{"compound": "zinc-blende boron antimonide", "system": "(1 1 0) slab, thickness t = 5.6 Å", "method": "r²SCAN+rVV10", "work function φ [eV]": 5.3}